First-principles data

DFT-r2SCAN run on zinc-blende CdTe (F-43m), Cl on Te's site next to In on Cd's site finished: transition level above valence band (+2/0) = 0.68 eV
DFT-r2SCAN run on W3.75Ta1.25Si3 (I4/mcm, No. 140), random solid solution finished: volume = 15 Å³ per atom
DFT-r2SCAN run on Cu2Al3(11-20) surface (P-3m1, No. 164), Cu2Al3-terminated, with Cu2Al3 beneath finished: outer atoms move out from slab middle (Cu) = 0.02 Å
DFT-HSE06 run on beta-Ga2O3, Be(Ga)–N(O) pair (remark: Be_Ga–N_O(+1) is lower with its parts further apart) finished: metastable transition level above valence band (+1/0) = 2.17 eV, metastable transition level below conduction band (+1/0) = 2.01 eV
DD-RSH-CAM run on BaAgScSe3 (P21/m, No. 11), V(Se) center, crystallographic site 2e, x/a = 0.73, y/b = 0.25, z/c = 0.95 (remark: further charges may be stable) finished: transition level above valence band (+2/0) = 0.59 eV, transition level below conduction band (+2/0) = 1.16 eV
r2SCAN with HSE06 band edges run on double perovskite Sr2InTaO6, Mg(In) center finished: transition level above valence band (0/-1) = 0.96 eV, transition level below conduction band (0/-1) = 4.89 eV
DFT-r2SCAN run on GaVO4 (C2/m, No. 12), neutral v(O) center, Wyckoff 4i, x = 0.14, y = 0, z = 1.0, oxygen-rich growth finished: unrelaxed formation energy = 4.90 eV, change of net moment = 2 μB
DFT-r2SCAN run on rock-salt SrO (Fm-3m) finished: formation energy = -3.0 eV per atom; vs experiment: formation enthalpy = -592 kJ/mol (NaCl type, 298 K)